Within HSE06, monoclinic RbPb$_2$CeBr$_8$ (space group #10) is found to have a sizes of the largest moments within atomic spheres (Ce) of 0.99 μB.
Within HSE06, monoclinic Li$_2$FeAlO$_4$ (space group #7) is found to have a sizes of the largest moments within atomic spheres (Fe) of 3.84 μB and a sizes of the largest moments within atomic spheres (O) of 0.15 μB.